First-principles data

## β-ZrF4 (100) surface, top Zr atom (originally bonded to 6 F) carrying 1 CO, surface unit cell of 1.54 nm²
r2SCAN+rVV10 results
Bader net atomic charge (NAC) of Zr: 2.87 e
net Bader charge of all ligands: 0.06 e
displacement of the Zr atom toward the vacuum: 0.01 Å
d_min(Zr–surface): 2.05 Å
number of bonds still linking the Zr atom to the surface: 5

## ZrF4 in amorphous form, top Zr atom (originally bonded to 6 F) carrying 2 acac (the surface has 2 F fewer), surface unit cell of 1.39 nm²
r2SCAN+rVV10 results
remark: a state may be metastable; crowded by its periodic images; one site of one small amorphous model
Bader net atomic charge (NAC) of Zr: 2.86 e
net Bader charge of all ligands: -1.10 e
displacement of the Zr atom toward the vacuum: -0.05 Å
d_min(Zr–surface): 2.10 Å
number of bonds still linking the Zr atom to the surface: 5

## bare m-ZrO2(-111) surface, top Zr atom (originally bonded to 6 O) carrying 4 OCH3 (the surface has 4 H on its O atoms), surface unit cell of 1.33 nm²
r2SCAN+rVV10 results
remark: a state may be metastable
Bader net atomic charge (NAC) of Zr: 2.67 e
net Bader charge of all ligands: -2.71 e
displacement of the Zr atom toward the vacuum: 1.92 Å
d_min(Zr–surface): 2.03 Å
number of bonds still linking the Zr atom to the surface: 2